r2SCAN + a Boltzmann size-effect model run on HfNi2Si2 (space group I4/mmm), (100) top surface, current along [010], single crystal with fully diffuse surfaces (remark: not checked against measurements; its bulk resistivity comes from a calculation that missed its lab check) finished: line resistivity at 295 K (5 nm CD, aspect ratio 1) = 44.9 μΩ-cm, line resistivity at 295 K (10 nm CD, aspect ratio 1) = 29.6 μΩ-cm, line resistivity at 295 K (20 nm CD, aspect ratio 1) = 22.1 μΩ-cm
r2SCAN + a Boltzmann size-effect model run on face-centered cubic Al, (111) top surface, current along [10-1], single crystal with fully diffuse surfaces (remark: not checked against measurements) finished: line resistivity at 295 K (5 nm CD, aspect ratio 1) = 13.2 μΩ-cm, line resistivity at 295 K (10 nm CD, aspect ratio 1) = 7.68 μΩ-cm, line resistivity at 295 K (20 nm CD, aspect ratio 1) = 4.87 μΩ-cm
PBEsol + a Boltzmann size-effect model run on YPd (space group Cmcm, #63), averaged over orientations, single crystal with fully diffuse surfaces (remark: not checked against measurements; its bulk resistivity comes from a calculation that missed its lab check) finished: line resistivity at 295 K (5 nm CD, aspect ratio 1) = 45.9 μΩ-cm, line resistivity at 295 K (10 nm CD, aspect ratio 1) = 30.7 μΩ-cm, line resistivity at 295 K (20 nm CD, aspect ratio 1) = 23.1 μΩ-cm, line resistivity at 295 K (50 nm CD, aspect ratio 1) = 18.8 μΩ-cm
r2SCAN + a Boltzmann size-effect model run on alpha-Mg, (10-11) top surface, current along [-12-10], single crystal with fully diffuse surfaces (remark: not checked against measurements) finished: line resistivity at 295 K (5 nm CD, aspect ratio 1) = 20.7 μΩ-cm, line resistivity at 295 K (10 nm CD, aspect ratio 1) = 12.8 μΩ-cm, line resistivity at 295 K (20 nm CD, aspect ratio 1) = 8.73 μΩ-cm
r2SCAN + a Boltzmann size-effect model run on YIr2Si2 (space group I4/mmm, #139), averaged over orientations, single crystal with fully diffuse surfaces (remark: not checked against measurements; its bulk resistivity comes from a calculation that missed its lab check) finished: line resistivity at 295 K (5 nm CD, aspect ratio 1) = 58.7 μΩ-cm, line resistivity at 295 K (10 nm CD, aspect ratio 1) = 39.5 μΩ-cm, line resistivity at 295 K (20 nm CD, aspect ratio 1) = 29.6 μΩ-cm, line resistivity at 295 K (50 nm CD, aspect ratio 1) = 23.8 μΩ-cm
r2SCAN + a Boltzmann size-effect model run on CrB-type NiB, (001) top surface, current in that plane and perpendicular to [100], single crystal with fully diffuse surfaces (remark: not checked against measurements; its bulk resistivity comes from a calculation that missed its lab check) finished: line resistivity at 295 K (5 nm CD, aspect ratio 1) = 36.9 μΩ-cm, line resistivity at 295 K (10 nm CD, aspect ratio 1) = 22.7 μΩ-cm, line resistivity at 295 K (20 nm CD, aspect ratio 1) = 15.7 μΩ-cm
r2SCAN + a Boltzmann size-effect model run on V2B3 (space group Cmcm, #63), (100) top surface, current along [001], single crystal with fully diffuse surfaces (remark: not checked against measurements; its bulk resistivity comes from a calculation that missed its lab check) finished: line resistivity at 295 K (5 nm CD, aspect ratio 1) = 25.8 μΩ-cm, line resistivity at 295 K (10 nm CD, aspect ratio 1) = 18.0 μΩ-cm, line resistivity at 295 K (20 nm CD, aspect ratio 1) = 14.0 μΩ-cm
r2SCAN + a Boltzmann size-effect model run on C49-TiSi2, (111) top surface, current along [10-1], single crystal with fully diffuse surfaces (remark: not checked against measurements; its bulk resistivity comes from a calculation that missed its lab check) finished: line resistivity at 295 K (5 nm CD, aspect ratio 1) = 46.9 μΩ-cm, line resistivity at 295 K (10 nm CD, aspect ratio 1) = 30.0 μΩ-cm, line resistivity at 295 K (20 nm CD, aspect ratio 1) = 21.4 μΩ-cm
r2SCAN + a Boltzmann size-effect model run on D022 TaPd3 (space group I4/mmm), (111) top surface, current along [1-10], single crystal with fully diffuse surfaces (remark: not checked against measurements; its bulk resistivity comes from a calculation that missed its lab check) finished: line resistivity at 295 K (5 nm CD, aspect ratio 1) = 40.9 μΩ-cm, line resistivity at 295 K (10 nm CD, aspect ratio 1) = 24.7 μΩ-cm, line resistivity at 295 K (20 nm CD, aspect ratio 1) = 16.5 μΩ-cm
r2SCAN + a Boltzmann size-effect model run on L10 PtCd, averaged over orientations, single crystal with fully diffuse surfaces (remark: not checked against measurements; its bulk resistivity comes from a calculation that missed its lab check) finished: line resistivity at 295 K (5 nm CD, aspect ratio 1) = 25.9 μΩ-cm, line resistivity at 295 K (10 nm CD, aspect ratio 1) = 15.1 μΩ-cm, line resistivity at 295 K (20 nm CD, aspect ratio 1) = 9.49 μΩ-cm, line resistivity at 295 K (50 nm CD, aspect ratio 1) = 6.04 μΩ-cm
r2SCAN + a Boltzmann size-effect model run on B19 MoIr (space group Pmma), (111) top surface, current in that plane and perpendicular to [1-10], single crystal with fully diffuse surfaces (remark: not checked against measurements; its bulk resistivity comes from a calculation that missed its lab check; the phonons aren't converged) finished: line resistivity at 295 K (5 nm CD, aspect ratio 1) = 26.8 μΩ-cm, line resistivity at 295 K (10 nm CD, aspect ratio 1) = 18.9 μΩ-cm, line resistivity at 295 K (20 nm CD, aspect ratio 1) = 15.0 μΩ-cm
PBEsol + a Boltzmann size-effect model run on Mg2Rh (space group I4/mmm, #139), averaged over orientations, single crystal with fully diffuse surfaces (remark: not checked against measurements; its bulk resistivity comes from a calculation that missed its lab check) finished: line resistivity at 295 K (5 nm CD, aspect ratio 1) = 31.7 μΩ-cm, line resistivity at 295 K (10 nm CD, aspect ratio 1) = 19.1 μΩ-cm, line resistivity at 295 K (20 nm CD, aspect ratio 1) = 12.6 μΩ-cm, line resistivity at 295 K (50 nm CD, aspect ratio 1) = 8.68 μΩ-cm
r2SCAN + a Boltzmann size-effect model run on LiPt (space group P-6m2, #187), (10-10) top surface, current along [-12-10], single crystal with fully diffuse surfaces (remark: not checked against measurements; its bulk resistivity comes from a calculation that missed its lab check) finished: line resistivity at 295 K (5 nm CD, aspect ratio 1) = 9.28 μΩ-cm, line resistivity at 295 K (10 nm CD, aspect ratio 1) = 6.71 μΩ-cm, line resistivity at 295 K (20 nm CD, aspect ratio 1) = 5.22 μΩ-cm
PBEsol + a Boltzmann size-effect model run on Li (space group Im-3m), averaged over orientations, single crystal with fully diffuse surfaces (remark: not checked against measurements) finished: line resistivity at 295 K (5 nm CD, aspect ratio 1) = 31.7 μΩ-cm, line resistivity at 295 K (10 nm CD, aspect ratio 1) = 21.7 μΩ-cm, line resistivity at 295 K (20 nm CD, aspect ratio 1) = 16.4 μΩ-cm, line resistivity at 295 K (50 nm CD, aspect ratio 1) = 13.1 μΩ-cm
r2SCAN + a Boltzmann size-effect model run on ScNi2Si2 (space group I4/mmm), (110) top surface, current in that plane and perpendicular to [1-10], single crystal with fully diffuse surfaces (remark: not checked against measurements; its bulk resistivity comes from a calculation that missed its lab check) finished: line resistivity at 295 K (5 nm CD, aspect ratio 1) = 21.5 μΩ-cm, line resistivity at 295 K (10 nm CD, aspect ratio 1) = 16.2 μΩ-cm, line resistivity at 295 K (20 nm CD, aspect ratio 1) = 13.5 μΩ-cm
r2SCAN + a Boltzmann size-effect model run on Ta3B2 (space group P4/mbm, #127), (110) top surface, current in that plane and perpendicular to [001], single crystal with fully diffuse surfaces (remark: not checked against measurements; its bulk resistivity comes from a calculation that missed its lab check) finished: line resistivity at 295 K (5 nm CD, aspect ratio 1) = 50.7 μΩ-cm, line resistivity at 295 K (10 nm CD, aspect ratio 1) = 30.9 μΩ-cm, line resistivity at 295 K (20 nm CD, aspect ratio 1) = 20.7 μΩ-cm